Crystal, Space group, System, Theory, Remark, Result
"AlN(10-10), with one NH2 on each top Al and one H on each top N, after adsorbing 6.5 HCl per nm²", -, 0.93 nm² cell, r2SCAN+rVV10, -, "pre-modification mean Bader charge of surface Al that becomes bonded to 1 added Cl 2.51 e; Q_Bader (mean, after modification) of surface Al bonded to 1 added Cl 2.49 e; average backbond length to N before the modification for surface Al bound to 1 of the added Cl (intact backbonds only) 1.898 Å; post-modification average Al–N back-bond distance (unbroken bonds) at surface Al sites with 1 added Cl 1.881 Å"
hcp Co, -, "cobalt diffusion via vacancies, path: a nearest-neighbour hop in the basal plane", RPBE, this method missed its lab check, "volume of migration, defined as +∂Em/∂p 1.6 Å³; rate of change of the diffusion barrier with equibiaxial tensile strain in the (001) plane -29 meV/%; lowest (signed) strain coefficient of the migration energy among orientations, under uniaxial tension along [100] -34 meV/%; maximum strain derivative of the migration barrier over orientations, uniaxial stress along [100] (tensile strain positive) 44 meV/%"
amorphous oxide of Ga and Zn in the atomic ratio 1:5, -, "Zn atom (bonded to 4 O; 3.97 Å from the defect) at an O vacancy holding one H (charge +1; as H on metal; the missing O was bonded to 4 Zn; nearest metals Zn at 1.7 Å, Zn at 2.1 Å, Zn at 2.7 Å, Zn at 2.7 Å and Ga at 3.2 Å)", DFT (r2SCAN), "not checked against measurements; a learned potential made the glass; without the cell's charged background, about 0.2 eV higher per unit of positive charge; with the core hole its sign may differ", initial-state Zn 1s binding energy relative to the average for zinc in the defect-free film 0.24 eV; initial-state Zn 1s core-level binding energy shift relative to the same atom in the defect-free structure 0.10 eV
"Cp–SiI2 bond scission in adsorbed cyclo[CH(SiI2)CHCHCHCH] on Ni-terminated δ-Ni2Si(100) (both fragments adsorbed, axes b < a < c)", -, -, harmonic transition-state theory on optB88-vdW//rev-vdW-DF2, the same calculation in rev-vdW-DF2 missed its lab check on barriers; a bond is so stretched that an adsorbate may be little more than its pieces, "log10 of the reverse rate constant in s⁻¹ at 300 °C, per site at unit coverages 2.5"
InGaZnO4, P2/m, "interstitial N, Ga and Zn ordered in rows, charge +2, spin 1/2, about Cs symmetry, nucleus: In with 6 O at 2.09 to 2.43 Å and 1 N at 2.20 Å, 2.2 Å from the atom with the most spin", hybrid DFT (HSE06), the isotropic part lacks core polarization, A(¹¹⁵In) principal value (smallest in magnitude) -54.6 MHz; intermediate-magnitude principal value of the ¹¹⁵In hyperfine tensor -55.4 MHz; largest-magnitude principal component of the indium-115 hyperfine interaction -65.6 MHz
"decomposition of adsorbed BH2N(C(CH3)(NCH3))(CH3) to adsorbed N,N'-dimethylacetamidinate and adsorbed BH2 over Rh(111)", -, "Me-amd: N,N'-dimethylacetamidinate", RPBE//rev-vdW-DF2, not checked against measurements, ΔEr (each adsorbed species calculated separately) 0.22 eV
I2 on the γ-TiAl(110) surface terminated by Al, -, -, optB88-vdW//rev-vdW-DF2, the same calculation in rev-vdW-DF2 missed its lab check, adsorption energy E_ads (negative = bound) -1.34 eV; ΔE_form (ref. HI(g) and H2(g)) -1.38 eV
gas-phase dissociation AsCl2(OEt)⁺ → AsCl2⁺ + OEt, -, -, ωB97M-V//ωB97X-D3(BJ), not checked against measurements; a structure keeps a stray imaginary mode; the ion is at best metastable, D(0 K) 1.87 eV